{"formula": "Sr + Rh system (two neutral atoms in free space)", "case": "b = 0 trajectory on the lowest electronic state found, as a function of relative translational energy", "xc": "scalar-relativistic Hartree-Fock", "remark": "not checked against measurements", "distance of closest approach (at 3 eV) [Å]": 1.989, "distance of closest approach (at 10 eV) [Å]": 1.640, "distance of closest approach (at 30 eV) [Å]": 1.397, "distance of closest approach (at 100 eV) [Å]": 1.136, "distance of closest approach (at 300 eV) [Å]": 0.910, "distance of closest approach (at 1000 eV) [Å]": 0.667}
{"formula": "chlorine adatom on a clean ruthenium (0001) surface", "case": "areal density of adsorbates: 0.99 nm⁻²", "xc": "vdW-DF2", "remark": "the same calculation in r2SCAN+rVV10 missed its lab check", "adsorption energy (negative if bound) [eV]": -3.39, "adsorption energy (against half a free Cl2 molecule) [eV]": -2.26}
{"formula": "splitting of CH3NC(CH3)(O)NCH3* into co-products CH3NC(CH3)O* and CH3N* on the (111) face of rhodium", "xc": "optB88-vdW//rev-vdW-DF2", "remark": "not checked against measurements", "reaction energy (each species adsorbed separately) [eV]": -1.75}
{"formula": "missing oxygen atom in amorphous Ga-Zn oxide with an Ga-to-Zn atomic ratio of 1:1", "case": "162-atom model no. 1", "xc": "HSE06 + transition-state theory with r2SCAN prefactors", "remark": "a learned potential made the glass; not checked against measurements", "log10 of the defect's diffusivity in cm²/s (at 100 °C, Fermi level at the conduction band minimum, with trapping at charge 0)": -27.7, "log10 of the defect's diffusivity in cm²/s (at 200 °C, Fermi level at the conduction band minimum, with trapping at charge 0)": -21.9, "log10 of the defect's diffusivity in cm²/s (at 300 °C, Fermi level at the conduction band minimum, with trapping at charge 0)": -18.0, "log10 of the defect's diffusivity in cm²/s (at 400 °C, Fermi level at the conduction band minimum, with trapping at charge 0)": -15.3}
{"formula": "aqueous [Zr(C2H3O2)(OH)4(H2O)]⁻", "case": "octahedral, singlet, ligand bound by 1 carboxyl O; ligand, in any protonation state: acetate", "xc": "ωB97M-V/SMD//B3LYP-D4 with 12 explicit outer waters", "total intrinsic atomic orbital charge on the outer waters [e]": -0.44}
{"formula": "gas-phase reaction Si(OMe)4 + HF → SiF(OMe)3 + MeOH", "xc": "CCSD(T)//PBE0-D3(BJ)", "remark": "not checked against measurements; the barrier from the reactants' complex may be much higher", "activation enthalpy at 298 K (one step, from separated reactants) [kJ/mol]": 60.3}
{"formula": "bare Mo(110) surface", "case": "etch step SF6(g) → 4 F (each on 3 Mo) + SF2 (on 2 Mo) (SF6 breaking its S-F bond), A = 1.12 nm² per surface cell", "xc": "RPBE//r2SCAN+rVV10", "remark": "not checked against measurements", "adsorption energy before reaction (negative if bound) [eV]": 0.17, "reaction energy (from the separated reactants to the product) [eV]": -7.70}
{"formula": "the gas-phase dissociative ionization e⁻ + IrCp(CO)(CNMe) → IrCp(CO)⁺ + CNMe + 2 e⁻", "case": "CNMe: methyl isocyanide", "xc": "ωB97M-V//ωB97X-D3(BJ)", "remark": "not checked against measurements; far from the other functionals", "thermochemical threshold energy at 0 K [eV]": 9.73}
{"formula": "adsorbed Si atom on Pd/Si-terminated Pd2Si(0001) (Fe2P type)", "case": "unreconstructed surface, lowest-energy termination", "xc": "r²SCAN", "remark": "not checked against measurements; the crystal distorts easily, so it may depend on the cell", "magnitude of the saddle's imaginary frequency [THz]": 3.0}
{"formula": "orthorhombic (Pca2_1) Hf0.5Zr0.5O2(001) ferroelectric capacitor with Mo(110) electrodes at zero bias", "case": "8 cation layers, chemically ordered alloy, body-centered cubic Mo strained into lattice match with the film, sharp-interface monodomain model, P relative to Fm-3m fluorite, top-interface O excess of 1/6 per terminating cation, polarized from top to bottom", "xc": "r2SCAN+rVV10", "remark": "not checked against measurements", "out-of-plane polarization in the film's middle as a share of the bulk's [%]": 102}
{"formula": "SiH3SiH2SiH2* → SiH3SiH2* + SiH2* step on the Si-terminated PtSi(011) surface, indexed with b < a < c", "xc": "RPBE//rev-vdW-DF2", "remark": "not checked against measurements", "reaction energy (each species adsorbed separately) [eV]": -0.28}
{"formula": "zinc-blende InP", "sg": "F-43m, #216", "case": "Ge substituting for In, defect charge of +1", "xc": "PBEsol (partly with r2SCAN force constants) + T-matrix", "remark": "not checked against measurements; the defect's scattering is probably a little low; a weak resonance can come from the cell's size", "resonant phonon-scattering frequency [THz]": 2.8}
{"formula": "single H2O inserted as an intact molecule or an OH pair into a low-density (4.75 g/cm³) a-InGaZnO4 model", "case": "mean over sites beside voids, Fermi level at the conduction band minimum, against water vapour", "xc": "HSE06 (relaxed in HSE06)", "remark": "a learned potential made the glass; not checked against measurements, and a related check on crystals missed; without dispersion", "formation energy (charge 0, as two hydroxyls) [eV]": -1.47, "formation energy (charge 0, as a whole molecule) [eV]": -1.00}
{"formula": "4H-SiC", "sg": "P63mc, #186", "case": "Cu substituting for Si, 4H polytype, 1×10²⁰ cm⁻³ neutral defects on hexagonal Si sites, 3 unpaired electrons each", "xc": "r2SCAN + T-matrix and Boltzmann transport", "remark": "this method missed its lab check; leaves out scattering by the defect's spin or reorientation", "mean phonon-defect scattering rate from the mass change alone (2 THz) [ns⁻¹]": 0.13, "mean phonon-defect scattering rate from the mass change alone (3 THz) [ns⁻¹]": 0.76, "mean phonon-defect scattering rate from the mass change alone (4 THz) [ns⁻¹]": 3.2, "mean phonon-defect scattering rate from the mass change alone (6 THz) [ns⁻¹]": 48, "mean phonon-defect scattering rate from the mass change alone (8 THz) [ns⁻¹]": 130, "mean phonon-defect scattering rate from the mass change alone (12 THz) [ns⁻¹]": 52}
{"formula": "amorphous In-Ga-Zn oxide (In:Ga:Zn = 4:1:1)", "case": "O atom (bonded to 4 In; 3.01 Å from the defect) at an O vacancy (charge +2; the missing O was bonded to 3 In and 1 Zn; nearest metals In at 2.4 Å, In at 2.4 Å, In at 2.5 Å, Zn at 2.5 Å and Zn at 3.2 Å)", "xc": "r²SCAN", "remark": "such values missed their lab check; a learned potential made the glass", "quadrupole coupling C_Q of ¹⁷O [MHz]": 0.80, "field-gradient asymmetry η": 0.81}
{"formula": "copper interstitial in amorphous TaN", "case": "inserted into the largest voids, then relaxed, average over sites", "xc": "r²SCAN", "remark": "a learned potential made the glass", "Bader charge of Cu (at the easiest hop's saddle) [e]": 0.18, "Bader volume of Cu (at the easiest hop's saddle) [Å³]": 12.3, "magnetic moment of Cu (at the easiest hop's saddle) [μB]": 0.0, "distance from Cu to its nearest atom (at the easiest hop's saddle) [Å]": 2.01}